DFT results

wurtzite Al0.67Sc0.33N with oxygen substituted on 12.5% of anion sites and a compensating cation-vacancy concentration of 4.17% of cation sites, no applied stress, one quasirandom Al30Sc16N42O6 supercell, single-domain homogeneous reversal by way of the h-BN-type structure; r2SCAN+rVV10 (remark: not checked against measurements); barrier height for polarization switching 96.2 meV per formula unit; reaction energy of polarization switching, E_final − E_initial, without dopant rearrangement 21.6 meV per formula unit